Calculated properties

r²SCAN-D4/SMD//B3LYP-D4 predicts that Si-O scission in Si(CH$_{2}$NH$_{2}$)(OH)$_{2}$-OSiH$_{3}$ by H$_{3}$O⁺-mediated hydrolysis in water, modelling a low-k film or a silane-derived monolayer (3 additional explicit water molecules, 1 M etchant, associative mechanism) (remark: this method missed its lab check) has a free energy of the pre-reaction complex with respect to the isolated reactants at 25 °C of -46.9 kJ/mol, a ΔG of the adduct intermediate with respect to the separate reactants at 25 °C of 16.9 kJ/mol and a ΔG of the product complex vs. separated reactants (25 °C) of -34.6 kJ/mol.
DD-RSH-CAM gives O in an interstitial position in Al$_{7}$InN$_{8}$ (Cm) (ordered alloy) (remark: a lower state may be missing; this method missed its lab check) a trap level E$_{t}$ − E$_{v}$ (+/0) of 1.67 eV.
r²SCAN+rVV10 gives single Nb atom on free-standing ML 1T-HfSe$_{2}$ with a top-bottom Se vacancy pair at the shortest possible separation (remark: not checked against measurements; the empty opening is metastable) a trans-sheet penetration energy barrier measured from the as-landed position of 1.36 eV.
G0W0@ωB97X-D3(BJ)//ωB97X-D3(BJ) gives gaseous CrO2H2 (name: dihydridodioxochromium) (remark: not checked against measurements) a vertical ionization energy from occupied level 1 (counted from the HOMO, degenerate levels as one) of 12.4 eV, a vertical ionization energy from occupied level 2 (counted from the HOMO, degenerate levels as one) of 12.7 eV, a vertical ionization energy from occupied level 3 (counted from the HOMO, degenerate levels as one) of 13.2 eV, a vertical ionization energy from occupied level 4 (counted from the HOMO, degenerate levels as one) of 14.0 eV, a vertical ionization energy from occupied level 5 (counted from the HOMO, degenerate levels as one) of 14.0 eV and a vertical ionization energy from occupied level 6 (counted from the HOMO, degenerate levels as one) of 14.5 eV.
TASK predicts that interstitial C near the interface of Al2O3 on 4H-SiC(0001) (1.7 Å into the amorphous Al2O3 from interface 2, the C face, (000-1), of 4H-SiC against Al2O3, bonded to 1 Al + 2 O at charge 0, bonded to 2 Al + 1 O at charge -4) (remark: one site in one model; a metastable level in HSE06; includes a wider rearrangement of the stack; involves a charge that breaks a bond of the interface's own; the defect moves or rebonds away from this site; not converged with the cell's size; the same calculation in HSE06 missed its lab check) has an ε(-2/-3) − E$_{VBM}$, 4H-SiC of 2.22 eV and an ε(-3/-4) − E$_{VBM}$, 4H-SiC of 1.89 eV.
DFT (r2SCAN) gives an In atom (bonded to 5 O; to 4 O without the defect; 3.92 Å from the defect) at interstitial H (charge -1; as H on metal; nearest metals Zn at 1.6 Å, In at 2.2 Å, Zn at 2.4 Å, In at 3.1 Å and Zn at 3.1 Å) in In-Zn-O in the amorphous phase (In:Zn at. ratio 1:2) (remark: such values missed their lab check, which had only other elements; a learned potential made the glass; usually not the lowest form at this charge) a C_Q(¹¹⁵In) of 150 MHz and an EFG asymmetry parameter η of 0.74.
r²SCAN ΔSCF on r²SCAN+rVV10 geometries gives a Hf atom (bonded to 4 I, and to 3 Si and 4 Ni of the surface) of intact adsorbed HfI4 on bare, unpassivated NiSi(010) (space group No. 62, Pnma setting, b shortest) (adsorption density 0.89 nm⁻²) (remark: its lab check passed, but had no case like this; the thin slab distorts; the surface is metastable, as it has a lower form; partly dissociated, with a bond stretched by over 18%; its calibration, in a metal, may not carry over; at best metastable, as a reacted form is lower; less sure for a transition metal in a compound) a binding energy of the Hf 4f7/2 photoemission line (zero at the Fermi level, calibrated using one measured line) of 15.42 eV.
r²SCAN+rVV10 gives a surface Zn atom (bonded to O and 2 F, and to O of the adsorbate; 0.9 Å below the adsorbate-free surface's top heavy atom) beside intact adsorbed EtOH on fluorinated w-ZnO(10$\bar{1}$0), 11.9 F nm⁻² (adsorption density 0.75 nm⁻²) (remark: the surface is metastable, as it has a lower form) a Zn–O bond length of 1.91 Å, a minimum bond distance r$_{min}$(Zn–F) of 2.00 Å, a maximum Zn–F bond length of 2.07 Å and a Zn–O(ads) bond length of 2.01 Å.